DFT results

crystal	case	method	remark	result
SiO2(101) (α-cristobalite, 4.9 single silanols/nm²)	band of the symmetric C-H stretch of CH3 bonded to O (3 modes per cell) at the reacting site after the step Hf-O-H* + Ti(OMe)4 → Hf-O-Ti(OMe)3* + MeOH (earlier: HfCl4 binds at O-H and loses Cl as HCl, then H2O replaces the grafted group's Cl with OH, releasing HCl (three times)), lateral cell size 1.6 nm²	DFT-PBEsol	the product may have lower forms	mean internuclear distance r of the bonds taking part in the stretch 1.105 Å
NH2/NH-terminated β-Si3N4(0001) (6.0 NH2 nm⁻², 6.0 NH nm⁻²)	band of the N-H stretch of NH bonded to two Si (one mode per cell) at the reacting site after the step N-H* + HfI4 → N-HfI3* + HI, lateral cell size 1.5 nm²	r2SCAN+rVV10	the product may have lower forms	mean internuclear distance r of the bonds taking part in the stretch 1.013 Å; Cartesian spring constant between the bonded atoms along the internuclear axis 41.1 eV/Å²